reaction Ni(iPr-amd)2* → Ni(iPr-amd)* + iPr-amd* on Ni/Si-terminated NiSi(010) (axes b < a < c), iPr-amd: N,N'-diisopropylacetamidinate by rev-vdW-DF2 → Ni-N bond length in the transition state (breaking bond) 2.15 angstrom, magnitude of the imaginary frequency at the transition state in the rigid-slab approximation 44 cm^-1, Bader charge on the adsorbate in the transition state (net) -1.32 e, ZPE difference between transition state and initial state -0.02 eV